Simulation summary

With DFT-HSE06, we obtain for B on N's site in BN (space group F-43m) (charge +3, spin 1/2, about C1 symmetry, nucleus: B with 2 N at 1.58 to 1.70 Å and 3 B at 1.67 to 1.87 Å, part of the defect and with the most spin) (remark: this charge is never the stable one) a nuclear quadrupole coupling constant of ¹¹B of 2.24 MHz, a η_EFG of 0.08, a Voronoi spin population of the atom of 0.321 electrons, a net s-electron spin within the atom's projector augmented-wave sphere of 0.016 electrons and a p-orbital spin population in the atom's PAW sphere of 0.236 electrons.